DFT results

Compound; Symmetry; Case; Functional; Result
InGaCrAlO6; R3, no. 146; magnetic ordering: UUD; DFT (PBEsol); mean NN distance 1.940 Å
Ge3Sn3Si2; Cm, no. 8; (001) plane strained biaxially by +1.5%, remaining dimensions unchanged; HSE06 hybrid DFT; "mean NN distance 2.503 Å; shortest Si–X distance (X in the first shell) 2.400 Å; longest Si–X distance (X = first-shell neighbor) 2.650 Å"
L10 PtMn; -; +2.25% strain along [100], no Poisson relaxation; DFT (PBEsol); "mean NN distance 2.695 Å; shortest Pt–X distance (X in the first shell) 2.695 Å; longest Pt–X distance (X = first-shell neighbor) 2.804 Å"
Sr-Rh-Hg-Ga compound SrRhHgGa2; P4/mmm, no. 123; using the SrCoHgGa2 cell parameters; r2SCAN meta-GGA; "mean NN distance 2.533 Å; mean distance between the rhodium site and the 6 closest atoms 2.376 Å"
Ca-Au-Sn compound CaAu2Sn7; I4/mmm, no. 139; +2.25% strain along [001], no Poisson relaxation; r2SCAN meta-GGA; "mean NN distance 3.014 Å; shortest Sn–X distance (X in the first shell) 2.912 Å; longest Sn–X distance (X = first-shell neighbor) 3.470 Å"
lead cadmium selenide Pb3CdSe4; P4/mmm, no. 123; -4.5% strain along [110], no Poisson relaxation; r2SCAN meta-GGA; "mean NN distance 2.883 Å; shortest Cd–X distance (X in the first shell) 2.832 Å; longest Cd–X distance (X = first-shell neighbor) 3.051 Å"
delafossite PdCoO2; R-3m; +1.2% shear strain between [1-100] and [0001]; r2SCAN meta-GGA; "mean NN distance 1.921 Å; shortest Co–X distance (X in the first shell) 1.896 Å; longest Co–X distance (X = first-shell neighbor) 1.898 Å"
indium copper aluminum oxide InCuAl2O4; P-6m2, no. 187; using the InCuGa2O4 cell parameters; r2SCAN meta-GGA; "mean NN distance 1.987 Å; mean distance between the aluminum site and the 6 closest atoms 1.970 Å"
3R-Nb2CS2; -; +1.6% strain along [11-20], no Poisson relaxation; r2SCAN+D3(BJ); "mean NN distance 2.333 Å; shortest Nb–X distance (X in the first shell) 2.230 Å; longest Nb–X distance (X = first-shell neighbor) 2.491 Å"
zirconium nickel germanide Zr3Ni4Ge4; Immm, no. 71; sheared by +3% between the [100] and [010] axes; r2SCAN meta-GGA; "mean NN distance 2.483 Å; shortest Ni–X distance (X in the first shell) 2.373 Å; longest Ni–X distance (X = first-shell neighbor) 2.889 Å"
Tl4SnSe8; R3m; on the lattice of In4SnSe8; r2SCAN meta-GGA; "mean NN distance 2.672 Å; d_avg (Tl site to first-shell neighbours) 2.779 Å"
NiMoO4; Cmcm; spins up-down-up-down; DFT (PBEsol); mean NN distance 1.807 Å
Fe-Co-In compound FeCo4In5; P4/mmm, no. 123; +1.6% strain along [110], no Poisson relaxation; DFT (PBEsol); "mean NN distance 2.668 Å; shortest Fe–X distance (X in the first shell) 2.742 Å; longest Fe–X distance (X = first-shell neighbor) 3.247 Å"
Sn7Se6Te; C2/m, no. 12; using the Ge7Se6Te cell parameters; r2SCAN meta-GGA; "mean NN distance 2.817 Å; mean distance between the tin site and the 6 closest atoms 2.838 Å"
strontium cobalt palladium oxide SrCoPdO6; P312, no. 149; using the SrRhPdO6 cell parameters; r2SCAN meta-GGA; "mean NN distance 1.949 Å; mean distance between the cobalt site and the 6 closest atoms 1.854 Å"
InGaB2As4; P1, no. 1; using the InGaB2P4 cell parameters; r2SCAN meta-GGA; mean NN distance 2.144 Å